Ge2As2Te5 (space group P-3m1), -1.5% uniaxial strain along [11-20] | LDA (remark: without LO-TO splitting) | ω_max(Γ) 198 cm^-1
Sb2Se2Te (space group R-3m), -2% uniaxial strain along [11-20] | PET-OMat-S+D3(BJ) (machine-learned potential) | strain energy 1.608 meV per atom | σ (uniaxial, tension positive) -0.884 GPa
ZrPtSe2Te2 (space group P3m1), +0.75% uniaxial strain parallel to [11-20] | rVV10 | lowest zone-center optical phonon frequency (negative if imaginary) 27.31 cm^-1
SnSi3 (space group P3m1), -3% uniaxial strain parallel to [0001] | PET-OMat-S (machine-learned potential) | orientation-averaged phonon thermal conductivity at 300 K 39.18 W/m-K | κL perpendicular to c at 300 K 45.71 W/m-K | c-axis component of the lattice thermal conductivity tensor at 300 K 26.12 W/m-K | directionally averaged lattice thermal conductivity at 300 K without isotope scattering 43.31 W/m-K
stannite Cu2CdSnS4 (space group I-42m), +2.4% uniaxial strain parallel to [001] | r2SCAN | average transverse strain -0.912 %
Ag2B2TeSe3 (space group C2) | SevenNet-l3i5 (machine-learned potential) | highest phonon frequency at q = 0 for the cell used in the calculation 561.9 cm^-1
MgZn4Se5 (space group R-3m) | PBEsol | V/N 18.7 Å³/atom
GeP (space group R-3m) | rev-vdW-DF2 | DOS near EF (about ±0.2 eV) 0.079 states/eV per atom | ΔE relative to P-3m1 6.58 meV per atom
Mn2SnTe4 (space group Cmmm) | r2SCAN (remark: not the ground state; without LO-TO splitting) | ω_max(Γ) 180 cm^-1
FeRuRhGe (space group F-43m) | HSE06 | bulk modulus K 238 GPa
LiNbO3-type ZnGeO3 | r2SCAN | theoretical density 6.516 g/cc | average nearest-neighbour interatomic distance 1.892 angstrom | unit-cell edge length a 5.016 angstrom | unit-cell edge length c 13.05 angstrom | ⟨dNN⟩ (Ge site, 6-fold coordination) 1.911 angstrom
SnSi7 (space group Amm2), +0.75% uniaxial strain parallel to [001] | HSE06 | calculated energy gap 0.72 eV